Calculated properties

Within rev-vdW-DF2, an ordered monolayer of the thiol C8H18S (R-SH → RS* + H*, R = octyl, H* on a surface anion) on clean (110) facet of RuO2 (remark: not checked against measurements; r2SCAN+rVV10's magnetism here may be an artefact; a small difference, which magnifies errors; at one density or more, without spin, though the layer may be magnetic) is found to have a ΔE per added molecule (2.55 → 3.40 molecules/nm², ΔE < 0 favorable) of -1.9 eV. gaseous Hf(NH2)(NMe2) (name: amido(dimethylamido)hafnium) was studied in G0W0@ωB97X-D3(BJ)//ωB97X-D3(BJ) (remark: not checked against measurements), where its E_B of occupied level 1 (numbered from the HOMO, degenerate levels grouped) equals 6.1 eV, its E_B of occupied level 2 (numbered from the HOMO, degenerate levels grouped) equals 8.7 eV, its E_B of occupied level 3 (numbered from the HOMO, degenerate levels grouped) equals 9.9 eV, its E_B of occupied level 4 (numbered from the HOMO, degenerate levels grouped) equals 11.4 eV, its E_B of occupied level 5 (numbered from the HOMO, degenerate levels grouped) equals 13.2 eV and its E_B of occupied level 6 (numbered from the HOMO, degenerate levels grouped) equals 14.0 eV. An O atom (bonded to 2 Ga and 1 Zn at 1.85 to 1.96 Å) in amorphous In-Ga-Zn oxide (In:Ga:Zn = 1:3:6) (defect-free, quenched sample 5) was studied in LAK on r²SCAN geometries (remark: such values missed their lab check; a learned potential made the glass), where its ¹⁷O NMR quadrupolar coupling parameter C_Q equals 4.30 MHz. Within r2SCAN meta-GGA, a substitutional Ta impurity at the Zr site in zircon (ZrSiO4) is found to have a nearest-neighbour Ta–O distance, charge state 0 of 2.13 Å and an off-center distance of the Ta dopant, charge state 0 of 0.00 Å. Within RPBE//rev-vdW-DF2, CHC(O)CCO(ads) on Ir(100) (remark: the same calculation in rev-vdW-DF2 missed its lab check) is found to have a formation energy relative to CH4(g), H2O(g) and H2(g) of 6.41 eV. Within RPBE//rev-vdW-DF2, Si3H8 adsorbate on the Si-terminated (011) surface of IrSi (axis setting b < a < c) precovered with 5.1 F atoms per nm² (simulation cell of 1.57 nm² in the surface plane) (remark: the same calculation in rev-vdW-DF2 missed its lab check on clean surfaces; an adsorbed state may be short-lived; it may split as it lands) is found to have an adsorption energy ΔE_ads (exothermic negative) of 0.29 eV. the aqueous cleavage of the In-O bond of InF2(H2O)-OIn(OH)2(H2O) (a cluster model of In2O3) by H2O2 (keeping its O-O bond) (3 further explicit waters, etchant at 1 mol/L, a path on which the metal first binds the new group) was studied in LC-ωPBE-D3(BJ)/SMD//B3LYP-D4 (remark: this method missed its lab check; in ωB97M-V/SMD it lies below a neighboring minimum, so is no barrier from that side; includes the metal's uptake of water; the metal may hold too few waters; forms with a further bridge, which can be much lower, were left out), where its Gibbs free energy of the second transition state (H transfer) relative to the separated reactants at 25 °C equals -58.4 kJ/mol. Within r²SCAN on r²SCAN+rVV10 geometries, an N atom (in a molecule with no bond to the surface; bonded to 3 C; accepting an H bond from O; one of 2 alike) of intact adsorbed tetramethylethylenediamine on hydroxylated α-cristobalite SiO2(101) (single silanols, 4.9 OH/nm²) (θ = 0.61 nm⁻²) is found to have a ground-state q_Bader(N) of -1.14 e, a q_Bader(N) with the core hole (hole charge included) of -1.14 e, a number of electrons gained by the adsorbate on core-hole formation from Bader analysis, which overestimates the charge transfer of 0.10 and an initial-state N 1s CLS range over like atoms (max − min) of 0.07 eV. Within r2SCAN meta-GGA, an O atom (bonded to 4 In; 3.07 Å from the defect) at interstitial H (charge -1; as H on metal; nearest metals In at 2.0 Å, In at 2.0 Å, Ga at 3.0 Å, Ga at 3.2 Å and In at 3.5 Å) in amorphous In-Ga-O with In:Ga = 2:1 (remark: not checked against measurements; a learned potential made the glass; usually not the lowest form at this charge; includes a lasting rearrangement of the glass; without the cell's charged background, about 0.2 eV higher per unit of positive charge; with the core hole its sign may differ) is found to have an initial-state ΔBE(O 1s) vs. the O mean in the defect-free film of -0.44 eV and an O 1s BE shift (initial state only, same atom, defective minus pristine) of -0.10 eV. polar orthorhombic (Pca21) ZrO2 with N on 3.12% of the anion sites and compensating vacancies on 1.56% of the O sites ((111) film at +2% biaxial strain, Zr32O61N2 cell, uniform polarization reversal through the tetragonal structure) was studied in DFT-LDA (remark: not checked against measurements; the tetragonal structure is distorted), where its end-point energy difference of the switching path (final minus initial) at fixed dopant arrangement equals 6.6 meV per formula unit and its ½ΔP on switching, c-axis component equals 46.1 μC/cm². An O atom (bonded to 1 In and 2 Ga; 2.88 Å from the defect) at an O vacancy (charge +2; the missing O was bonded to 1 In, 1 Ga and 1 Zn; nearest metals Ga at 2.0 Å, Zn at 2.3 Å, In at 2.8 Å, Ga at 3.1 Å and Zn at 3.1 Å) in In-Ga-Zn oxide (amorphous, 1:4:1 metal atomic ratio) was studied in r2SCAN meta-GGA (remark: such values missed their lab check; a learned potential made the glass; includes a lasting rearrangement of the glass), where its ¹⁷O NMR quadrupolar coupling parameter C_Q equals 5.67 MHz and its quadrupole asymmetry parameter η equals 0.24. Within r²SCAN+rVV10, the etch step (*N)2SiF2 + HF(g) → (*N)SiF3 + *NH (HF breaking the Si-N back bond, with a neighbouring group of the surface as the proton's relay; once the site has reacted with 1 HF) on NH2/NH-terminated a-Si3N4 (4.3 NH2 nm⁻², 4.3 NH nm⁻²) (Si site with initial bond lengths Si-F 1.59, 1.60 Å and Si-N 1.72, 1.73 Å, breaking the 1.73 Å bond, 1.16 nm² cell) (remark: its edge-sharing tetrahedra may be unusually reactive; one patch of a glass that a learned potential made; one site of one small amorphous model; the surface is metastable, as it has a lower form) is found to have a ZPE correction to ΔE_rxn (product relative to separated reactants) of 0.12 eV. non-centrosymmetric orthorhombic Pca21 HfO2 co-substituted with N on 3.12% of the anion positions and H on 3.12% of the anion positions (zero stress, Hf32O60N2H2 supercell, lowest-energy unconstrained polarization switching path found for 32 formula units) was studied in r2SCAN meta-GGA (remark: not checked against measurements), where its ferroelectric switching barrier equals 63.2 meV per formula unit. A substitutional Si impurity at the Al site next to a substitutional Ga impurity at the Al site in α-alumina [No. 167] (charge 0, spin 1/2, about C3 symmetry, nucleus: O with 4 Al at 1.86 to 2.00 Å, 3.09 Å from the atom with the most spin, mean of 3 alike) was studied in r²SCAN on HSE06 geometries (remark: this charge is never the stable one), where its electric quadrupole interaction constant eQV_zz/h of O-17 equals 2.17 MHz and its spin density integrated over the atom's Voronoi cell equals 0.007 electrons. Within LAK on r²SCAN geometries, an O atom (bonded to 3 Ga; 2.97 Å from the defect) at an O vacancy holding one H (charge +1; as H on metal; the missing O was bonded to 4 Ga; nearest metals Ga at 1.9 Å, Ga at 2.2 Å, Ga at 2.3 Å, Ga at 2.5 Å and Ga at 3.3 Å) in amorphous In-Ga-O with In:Ga = 1:5 (remark: such values missed their lab check; a learned potential made the glass) is found to have a ¹⁷O NMR quadrupolar coupling parameter C_Q of 4.80 MHz. aqueous hydrolysis of the Si–P bond in the SiF3–PH2 cluster model of P-doped Si (associative reaction in pure water with 3 more waters included explicitly) was studied in PBE0-D3(BJ)/SMD//B3LYP-D4 (remark: this method missed its lab check), where its Gibbs energy change from the separated reactants to the first intermediate (adduct) at 25 °C equals 13.0 kJ/mol, its G(INT2, adduct) − G(separated reactants) at 25 °C equals 10.0 kJ/mol, its relative free energy of TS3 (2 H transfers, 25 °C, isolated reactants = 0) equals 34.7 kJ/mol, its free energy of adduct intermediate IM3 with respect to the isolated reactants at 25 °C equals 9.0 kJ/mol, its ΔG(separated reactants → adduct Int4) at 25 °C equals -22.3 kJ/mol and its ΔG(TS5) relative to the separated reactants, Si-P bond breaking with H transfer, 25 °C equals -14.3 kJ/mol.